First-principles data

Within r²SCAN+rVV10, Fr2N2Br (C2/m, #12) is found to have a field gradient Vzz (Fr) of -5.43 ×10²¹ V/m², a field gradient's asymmetry (Fr) of 0.78, a field gradient Vzz (N) of -5.23 ×10²¹ V/m², a field gradient's asymmetry (N) of 0.05, a quadrupole coupling size (N) of 2.59 MHz and a highest NQR line (N) of 1.97 MHz. Within DFT (r2SCAN), Pd6ScSi4 (P-6m2, #187) is found to have an interband ε2 (0.5 eV) of 45, an interband ε2 (0.75 eV) of 41, an interband ε2 (1 eV) of 36, an interband ε2 (1.25 eV) of 24, an interband ε2 (1.5 eV) of 18 and an interband ε2 (2 eV) of 16. Within r²SCAN+rVV10 shifted to the HSE06 gap, C16H12N6Pd (P2_1/c, #14) is found to have a refractive index at 589 nm (along c) of 1.79, a refractive index at 589 nm (along b) of 1.93 and a refractive index at 589 nm (perpendicular to the bc plane) of 2.32. SnBiSr2Se5 (Cmc2_1, #36) was studied in r²SCAN+rVV10, where its plasma frequency equals 2.02 eV, its rms Fermi velocity equals 5.45 ×10⁵ m/s, its resistivity times mean free path equals 73.5 ×10⁻¹⁶ Ω m², its lowest plasma frequency equals 0.27 eV, its highest plasma frequency equals 3.40 eV and its resistivity times mean free path along best axis equals 27.5 ×10⁻¹⁶ Ω m².